DFT results

MnAl6Si2 (space group P-62m), (10-10) slab, 5.9-Å-thick slab / HSE06 / calculated band-gap energy: 0.0 eV
Zr2Ni4GaSb (space group P-3m1), (10-10) surface, 10.7 Å film / mTASK / calculated band-gap energy: 0.0 eV
Mg3La3Ir2Au (space group P-62m), (10-10) surface, 6.5 Å film / SOGGA / calculated band-gap energy: 0.0 eV
NiAl5 (space group P-3m1) / r2SCAN / calculated band-gap energy: 0.0 eV
Cs4Ca4AsPSb2 (space group I4mm) / HSE06 / calculated band-gap energy: 2.2 eV
SrIr2Si2 (space group I4/mmm), (100) slab, 12.3-Å-thick slab / HSE06 / calculated band-gap energy: 0.0 eV
Pd2NiAu (space group P4/mmm), (110) slab, 5.9-Å-thick slab / HSE06 / calculated band-gap energy: 0.0 eV
LaTlInBiSe4 (space group P2/m) / r2SCAN / calculated band-gap energy: 0.4 eV
SrAg2GaS4 (space group I-42m), (100) slab, 10.1-Å-thick slab / HSE06 / calculated band-gap energy: 0.0 eV
CsRbLa2O4 (space group P-6m2), (11-20) surface, 7.4 Å film / HSEsol / calculated band-gap energy: 2.8 eV
ScAlInTe4 (space group Imma) / r2SCAN / calculated band-gap energy: 0.0 eV
L12 NbRu3 (space group Pm-3m), (311) surface, 4.6 Å film / HSE06 / calculated band-gap energy: 0.0 eV; vs experiment: bulk NbRu3 (phase not stated): band gap = 0 eV (a metal, no gap)
PdAgZn2 (space group Fm-3m), (110) surface, 10.8 Å film / HISS / calculated band-gap energy: 0.0 eV
YIr2P2 (space group P4/nmm), (100) slab, 6.1-Å-thick slab / HISS / calculated band-gap energy: 0.0 eV
rubidium iron molybdate (space group P-3) / HSE06 (remark: not the ground state) / calculated band-gap energy: 3.6 eV
CaPS3 (space group R-3), sheet, 3 layers / SCAN+rVV10 / calculated band-gap energy: 3.2 eV